First-principles data

optB86b-vdW predicts that Sr3Al2In4 (space group C2/m) (remark: doubtful: it includes the strain energy of another functional's geometry) has a formation energy from the elements of -0.40 eV atom⁻¹.
r²SCAN+D3(BJ) predicts that C44H34N2Se6 (space group P-1) (remark: doubtful: it includes the strain energy of another functional's geometry) has a formation energy from the elements of 0.00 eV atom⁻¹.
PET-MAD-S 1.6 (machine-learned potential) gives MgAgAlTe3 (space group Cm, no. 8) a formation energy from the elements of -0.64 eV atom⁻¹.
PET-OMat-S (machine-learned potential) gives V2Pd3Zn (space group P4/mmm, no. 123) a formation energy from the elements of -0.31 eV atom⁻¹.
r2SCAN predicts that HgFeRh4Al2 (space group P4/mmm, no. 123) has a formation energy from the elements of -0.56 eV atom⁻¹.
MACE-MPA-0 (machine-learned potential) gives Sc2BiSb (space group P-6m2, no. 187) a formation energy from the elements of -0.81 eV atom⁻¹.
PBEsol gives Hf4AlC2As (space group P-6m2, no. 187) a formation energy from the elements of -0.89 eV atom⁻¹.
PBEsol gives YWAs3 (space group P21/m, no. 11) a formation energy from the elements of -0.10 eV atom⁻¹.
mBEEF gives Sc5Sb4Se (space group Immm) (remark: doubtful: it includes the strain energy of another functional's geometry) a formation energy from the elements of -1.15 eV atom⁻¹.
r2SCAN gives rock salt magnesium sulphide (space group Fm-3m, no. 225) a formation energy from the elements of -1.70 eV atom⁻¹. As measured, it has a formation enthalpy of -348 kJ/mol (niningerite, 298.15 K).
rev-vdW-DF2 predicts that Sn3GeTe4 (space group P2/c) (remark: doubtful: it includes the strain energy of another functional's geometry) has a formation energy from the elements of -0.25 eV atom⁻¹.
BEEF-vdW gives Sn5S2Se4Te4 (space group P3m1) (remark: doubtful: it includes the strain energy of another functional's geometry) a formation energy from the elements of -0.20 eV atom⁻¹.
PET-MAD-S 1.6+D3(BJ) (machine-learned potential) gives C20H12As4S4 (space group C2/c, no. 15) a formation energy from the elements of 0.08 eV atom⁻¹.
PBE+U predicts that TlFeMo2O8 (space group P-3m1, no. 164) has a formation energy from the elements of -1.91 eV atom⁻¹.
r2SCAN gives WNb5Al2 (space group P-4m2, no. 115) a formation energy from the elements of -0.20 eV atom⁻¹.
LDA predicts that Y2MnNi4As3 (space group P-4m2) (remark: doubtful: it includes the strain energy of another functional's geometry) has a formation energy from the elements of -0.75 eV atom⁻¹.
LDA gives scandium(III) telluride (Sc2Te3) (space group Fddd, no. 70) (remark: doubtful: it includes the strain energy of another functional's geometry) a formation energy from the elements of -1.26 eV atom⁻¹.
MS-PBEl gives Zr2TiCo3Cu6 (space group Cmmm, no. 65) (remark: doubtful: it includes the strain energy of another functional's geometry) a formation energy from the elements of -0.15 eV atom⁻¹.
TPSS predicts that Ru3Ag2Cu2 (space group I4mm, no. 107) (remark: doubtful: it includes the strain energy of another functional's geometry) has a formation energy from the elements of 0.31 eV atom⁻¹.
vdW-DF-cx gives LuInCl6 (space group C2/c) (remark: doubtful: it includes the strain energy of another functional's geometry) a formation energy from the elements of -1.87 eV atom⁻¹.
PBEsol predicts that Sn7S5SeTe (space group R3m, no. 160) has a formation energy from the elements of -0.42 eV atom⁻¹.
PBEsol predicts that Zr12In2SnBi (space group Fm-3, no. 202) has a formation energy from the elements of -0.31 eV atom⁻¹.
PBEsol predicts that FeB-type hafnium monosilicide has a formation energy from the elements of -0.90 eV atom⁻¹. In experiments on it, the formation enthalpy is -142 kJ/mol (298 K).
PET-OMat-S (machine-learned potential) predicts that RhPb2 (space group Fm-3m, no. 225) has a formation energy from the elements of -0.01 eV atom⁻¹.
rev-vdW-DF2 predicts that Al4Bi2SeS (space group I-4m2, no. 119) (remark: doubtful: it includes the strain energy of another functional's geometry) has a formation energy from the elements of -0.21 eV atom⁻¹.
PBEsol gives Cu4AlGaO7 (space group P63/mmc) (remark: doubtful) a formation energy from the elements of -1.18 eV atom⁻¹.
WC predicts that InGa2 (space group I4/mmm, no. 139) (remark: doubtful: it includes the strain energy of another functional's geometry) has a formation energy from the elements of 0.02 eV atom⁻¹.
SevenNet-l3i5 (machine-learned potential) predicts that LaTiSbO6 (space group P312) has a formation energy from the elements of -2.62 eV atom⁻¹.
PBEsol gives K4Mg4As2BiSb (space group I4mm) a formation energy from the elements of -0.60 eV atom⁻¹.
PET-MAD-S 1.6 (machine-learned potential) gives Hf2Pb2C (space group R-3m, no. 166) a formation energy from the elements of -0.50 eV atom⁻¹.
LDA predicts that fluorite-type silicon dioxide has a formation energy from the elements of -2.11 eV atom⁻¹. In experiments on SiO2 (low-quartz, P3121), the formation enthalpy is -910.6 kJ/mol (298 K).
r2SCAN gives Ba4ZnO5 (space group I4) a formation energy from the elements of -2.44 eV atom⁻¹.